Calculated properties

With PBEsol, we obtain for Be3Hg2Se3Te2 [Cm] (uniaxial ε_[010] = +2%, ε_⊥ = 0) a hole mass (harmonic mean over directions) of 0.377 m_e, an energy relative to the unstrained cell of 2.579 meV/atom and a uniaxial stress, positive in tension of 1.784 GPa.
Calculations on BeCd5S5Se [Cm] with LDA yield a hole mass (harmonic mean over directions) of 0.327 m_e.
With TPSS, we obtain for ordered Ga0.6Al0.4As [I-4m2] (uniaxial ε_[100] = +3%, ε_⊥ = 0) a hole mass (harmonic mean over directions) of 0.145 m_e, an energy relative to the unstrained cell of 7.799 meV/atom and a uniaxial stress, positive in tension of 3.579 GPa.
With r2SCAN, we obtain for ordered AlP0.875As0.125 [Fmm2] a hole mass (harmonic mean over directions) of 0.355 m_e, a shear modulus (Hill average) of 51.29 GPa, a Young's modulus (Hill average) of 129.1 GPa, a Poisson's ratio (Hill average) of 0.259 and a Vickers hardness (empirical estimate) of 7.745 GPa.
Calculations on W2BiCuO8 [P1] with PBEsol (remark: doubtful) yield a hole mass (harmonic mean over directions) of 3.525 m_e.
With PBEsol, we obtain for Mg7S5SeTe [R3m] a hole mass (harmonic mean over directions) of 0.450 m_e.
Calculations on sodium niobium oxide [P4mm] (strained +1.8% in shear between [001] and [110]) with HSE06 (remark: doubtful) yield a hole mass (harmonic mean over directions) of 1.486 m_e.
Calculations on C2As2F12N2Te4 [P2_1/c] (pressurized to 0.5 GPa) with HSE06+D3 (remark: doubtful) yield a hole mass (harmonic mean over directions) of 4.683 m_e.
With r2SCAN, we obtain for Be2HgMgCd4Te8 [Imm2] (strained +3.6% in shear between [001] and [010]) a hole mass (harmonic mean over directions) of 0.279 m_e, an energy relative to the unstrained cell of 3.064 meV/atom and a shear stress of 0.862 GPa.
With TM, we obtain for HgPb5S3Te3 [P3m1] a hole mass (harmonic mean over directions) of 0.471 m_e and a median energy of the optical transitions of 2.181 eV.
With LDA, we obtain for CH4N2Se [Pmc21] (+1.8% shear strain between [100] and [001]) a hole mass (harmonic mean over directions) of 1.053 m_e, an energy relative to the unstrained cell of 0.016 meV/atom and a shear stress of 0.027 GPa.
Calculations on InAl5Sb2As4 [P3m1] with WC yield a hole mass (harmonic mean over directions) of 0.168 m_e.